Compound	Symmetry	System	observed	Functional	Remark	Magnetic moment [μB/atom]
RbFeCl3	P63/mmc	-2% biaxial strain in the (0001) plane	-	r2SCAN	-	0.80
Mn₂PCl	No. 8	+2.4% biaxial strain in the (001) plane	-	r2SCAN	-	0.00
Mn2BiCl	P-6m2	-	-	HSE06	-	0.00
Mn₃PtN	No. 166	at 4 GPa	-	PBEsol	-	0.00
RuCoGeSi	No. 31	-	-	PBEsol	-	0.11
FeCo₃	No. 221	-	-	r2SCAN	-	2.03
NaCl-type GdN	-	-	saturation moment per atom 3.5 μB	LAK	-	3.50
Ba2HfRuO6	P4/mmm	-1.6% biaxial strain in the (001) plane	-	r2SCAN	not the ground state	0.20
MnS	I-4m2	+1% biaxial strain in the (001) plane	-	PBE	-	0.00
CoCO3	R-3c	-	-	HSE06	-	0.00
Pb₂MgFeO₄	No. 47	-	-	PBEsol	-	0.37
Mn2AsPO6	-	sheet	-	PBEsol	not the ground state	1.00
Co₄Cu	No. 8	-1% uniaxial strain along [100]	-	PBEsol	-	1.25
Mn₃Co₂NiPb₆	No. 65	-	-	LDA	-	0.52
MnAl₂Te₄	No. 121	+1.8% shear strain between [001] and [100]	-	PBE	-	0.00
Fe₂CoNi	No. 47	+2% biaxial strain in the (001) plane, other dimensions held	-	LDA	doubtful	1.31
IrCo₃	No. 221	-	-	PW91	-	1.03
Ba₃LuV₂O₉	No. 194	-	-	r2SCAN	-	0.07
Ge₂V₃C₃Sn₂	No. 156	on the lattice of Ge2Si3C3Sn2	-	MS2	-	0.10
Ba₄Co₂Cr₂O₉	No. 42	-	-	r2SCAN	-	0.00
WTa5Cr2N8	C2/m	-	-	HSE06	-	0.21
Cd2FeClBr5	P3m1	-1.5% biaxial strain in the (0001) plane	-	LDA	-	0.44
LiVF₅	No. 15	spins ferromagnetic	-	PBE	-	0.14
MnZnTe₂	No. 8	+1.5% biaxial strain in the (010) plane, other dimensions held	-	PBE	-	0.00
Na₂CeYSe₄	No. 12	-	-	HSE06	-	0.12
half-Heusler HoNiSb	-	-	-	PBEsol	-	1.29
CeOTe	No. 156	-	-	LDA	-	0.02
CaTi₂Sn₂	No. 129	-	-	PBEsol	doubtful	0.38
VSe₂	-	two-dimensional crystal	-	PBEsol	doubtful	0.08
LiFeAs₂O₇	No. 5	-	-	vdW-DF-C09	-	0.45
CoCuAl	No. 216	-	-	LDA	-	0.00
RuNiCu₂	No. 8	-1% biaxial strain in the (100) plane	-	PBE	-	0.12